Formula & Case & Method & Remark & Log10 of the rate constant of crossing the barrier in s⁻¹ (from the adsorbed state, 300 °C) & Log10 of the rate constant of crossing the barrier in s⁻¹ (from the adsorbed state, 400 °C) \\
\hline
hydroxylated α-cristobalite SiO2(101) (single silanols, 4.9 OH/nm²) & reaction O-SiH2Me* + NH3 → O-SiHMe(NH2)* + H2 (co-reactant's ligand exchange; following O-H* + SiH3Me → O-SiH2Me* + H2; the grafted Si is bonded to one O of the surface), calculated in a cell of 1.63 square nanometers & transition-state theory on HSE06-D3(BJ)//r2SCAN+rVV10 with a ωB97M-V cluster correction & r2SCAN+rVV10 missed its lab check on barriers; a higher saddle may lie on the way & -1.8 & 0.0 \\